{"compound": "tetragonal Sn2Ni9Sb", "space_group": "I4/mmm", "system": "V_Sn (q = 0), 48-atom cell, μi = μi(pure element)", "method": "DFT (PBEsol)", "formation enthalpy [eV]": 3.11}
{"compound": "Pt9Pd2Au", "space_group": "P4/mmm", "system": "neutral Pd-on-Pt antisite (site 2 of 4), 24-atom cell, from the pure elements", "method": "AM05", "remark": "doubtful: it includes the strain energy of another functional's geometry", "formation enthalpy [eV]": -0.03}